HSE06 ΔSCF predicts that an O atom (bonded to 3 Al at 1.84 to 1.89 Å; 2.5 Å from the defect's centre; 3.4 Å into the amorphous Al2O3 from the interface) at an O vacancy (charge 0; 1.0 Å into the amorphous Al2O3 from the interface) in a stack of Al2O3 film on the As-terminated In0.5Ga0.5As(001) substrate (remark: atoms' shifts narrowly missed their lab check; one small model of the interface; the alloy is an ordered stand-in; includes a wider rearrangement of the stack) has a ΔEB(O 1s) relative to the same atom in the defect-free system of -0.23 eV.
HSE06 ΔSCF on r2SCAN geometries predicts that an O atom (neighbours Zn at 1.90 Å (which has 3 O), Zn at 1.98 Å (4 O), Zn at 2.02 Å (4 O), In at 2.44 Å (6 O); 2.45 Å from the defect) at an O vacancy (charge +2; the missing O was bonded to 4 Zn; nearest metals Zn at 2.0 Å, Zn at 2.1 Å, Zn at 2.3 Å, Zn at 2.5 Å and Zn at 3.3 Å) in non-crystalline In-Zn oxide of metal composition In:Zn = 1:5 (remark: not checked against measurements; a learned potential made the glass; includes a lasting rearrangement of the glass; without the cell's charged background, about 0.2 eV higher per unit of positive charge) has a ΔEB(O 1s) with respect to the pristine-film O average of 0.58 eV.
HSE06 ΔSCF on r2SCAN geometries gives an O atom (neighbours Ga at 1.77 Å (which has 3 O), Zn at 1.98 Å (4 O), In at 2.10 Å (5 O); 3.03 Å from the defect) at an O vacancy (charge 0; the missing O was bonded to 1 In and 2 Ga; nearest metals Ga at 1.6 Å, In at 1.9 Å, Ga at 2.4 Å, Zn at 2.8 Å and In at 3.6 Å) in amorphous multicomponent oxide with In, Ga and Zn cations in a mole ratio of 1:2:1 (remark: not checked against measurements; a learned potential made the glass) a ΔEB(O 1s) with respect to the pristine-film O average of 0.10 eV.
PBEsol ΔSCF on r2SCAN+rVV10 geometries gives an O atom (bonded to C, and to 2 Hf of the surface) of intact adsorbed hexafluoroacetylacetone (enol) on pristine (001) facet of m-HfO2 (adsorption density 0.95 nm⁻²) (remark: not checked against measurements; the surface is metastable, as it has a lower form; at best metastable, as a reacted form is lower; a bond of the surface opens) an O 1s XPS binding-energy shift relative to O bonded to C in gaseous 1,1,1,5,5,5-hexafluoro-2,4-pentanedione of -0.94 eV.
HSE06 ΔSCF predicts that an O atom (bonded to 1 H at 0.96 Å, 1 Zn at 2.15 Å and 2 In at 2.24 to 2.35 Å; bonded to the added H; 4.9 Å into the amorphous InGaZnO4 from the interface) at a Ga vacancy with added 2 H (charge -1; 4.0 Å into the amorphous InGaZnO4 from the interface) in a stack of amorphous HfO2 on an amorphous InGaZnO4 substrate (remark: atoms' shifts narrowly missed their lab check; one small model of the interface; includes a wider rearrangement of the stack; the passivant doesn't stay bonded at the defect) has an EB − ⟨EB⟩ for O 1s (average taken inside the amorphous InGaZnO4 without the defect) of 1.74 eV.
PBEsol ΔSCF on HSE06+D3(BJ) geometries gives an O atom (bonded to 1 H at 0.99 Å and 3 Hf at 2.23 to 2.52 Å; bonded to the added H; 6.7 Å into the amorphous HfO2 from the interface) at interstitial H (charge +1; 6.7 Å into the amorphous HfO2 from the interface) in a stack of a-HfO2-coated WSe2 monolayer (remark: atoms' shifts narrowly missed their lab check; one small model of the interface; includes a wider rearrangement of the stack) an EB − ⟨EB⟩ for O 1s (average taken inside the amorphous HfO2 without the defect) of 1.38 eV, an O 1s core-level shift in the initial-state approximation, relative to the average for atoms inside the amorphous HfO2 in the absence of the defect of 0.81 eV and an O 1s binding energy shift arising from final-state effects, relative to the average line inside the amorphous HfO2 in the absence of the defect of 0.57 eV.
HSE06 ΔSCF predicts that an O atom (bonded to 1 Si at 1.73 Å, 1 Zr at 2.14 Å and 1 Hf at 2.14 Å; 5.4 Å from the defect's centre; 0.3 Å into the amorphous SiO2 from the interface) at interstitial H (charge -1; 0.4 Å into the amorphous SiO2 from the interface) in a stack of orthorhombic Hf0.5Zr0.5O2(100) on amorphous SiO2 (remark: atoms' shifts narrowly missed their lab check; one small model of the interface; the alloy is an ordered stand-in; includes this model's interface dipole) has an O 1s core-level shift from the average line within undefected orthorhombic-phase Hf0.5Zr0.5O2 of -0.31 eV.
PBEsol ΔSCF on r2SCAN geometries predicts that Cl on O's site next to Hf on Zr's site in monoclinic ZrO2 (P21/c) (charge +1, on the O site with 3 Zr at 2.05 to 2.16 Å, atom: O with 1 Hf at 2.03 Å and 3 Zr at 2.16 to 2.29 Å, 2.0 Å from the defect) (remark: such values missed their lab check) has an O 1s XPS chemical shift vs. the equivalent site in the defect-free crystal of 0.59 eV and an O 1s BE shift referenced to the mean over O sites in the pristine host of 0.81 eV.
HSE06 ΔSCF on r2SCAN geometries gives an O atom (neighbours Ga at 1.81 Å (which has 4 O), Ga at 1.95 Å (5 O), In at 2.22 Å (6 O); 2.66 Å from the defect) at an O vacancy (charge 0; the missing O was bonded to 1 In and 3 Ga; nearest metals Ga at 1.6 Å, Ga at 1.7 Å, Ga at 2.3 Å, In at 2.7 Å and Ga at 3.2 Å) in non-crystalline In-Ga oxide of metal composition In:Ga = 1:2 (remark: not checked against measurements; a learned potential made the glass) a ΔEB(O 1s) with respect to the pristine-film O average of -0.12 eV.
RPBE ΔSCF on r2SCAN+rVV10 geometries gives an O atom (bonded to Mo, and to 2 Cu of the surface) of intact adsorbed MoO2Cl2 on bare Cu(100) (coverage 0.99 per nm²) (remark: not checked against measurements; at best metastable, as a reacted form is lower) a ΔBE(O 1s) vs. O bonded to Mo in MoO2Cl2(g) (adsorbate-free surface work function Φ added) of -3.33 eV.
PBEsol ΔSCF on HSE06 geometries predicts that an O atom (bonded to 1 Ga at 1.86 Å, 1 Hf at 2.08 Å and 1 In at 2.12 Å; 2.1 Å from the defect's centre; 1.8 Å into the amorphous InGa3Zn2O8 from the interface) at a Ga vacancy with added 3 H (charge +3; spin moment 1 μB; 2.4 Å into the amorphous InGa3Zn2O8 from the interface) in a stack of amorphous HfO2 on an amorphous InGa3Zn2O8 substrate (remark: atoms' shifts narrowly missed their lab check; one small model of the interface; the mean of any spin-split line; includes a wider rearrangement of the stack; an unsure alignment; atoms move off their sites) has a ΔEB(O 1s) relative to the same atom in the defect-free system of 0.64 eV.
HSE06 ΔSCF on r2SCAN+rVV10 geometries gives an O atom (in C4H10AlO; bonded to C and Al) of reacted AlMe2(OiPr) (split into C4H10AlClO (with Cl from the slab, with no bond to the surface) and CH3 (on Si)) on Si(111), with one Cl on each top Si atom (coverage 0.87 per nm²) (remark: not checked against measurements; other products may be lower) a ΔEB(O 1s) relative to gas-phase Al(CH3)2(OiPr) (O bonded to C and Al) of -0.46 eV.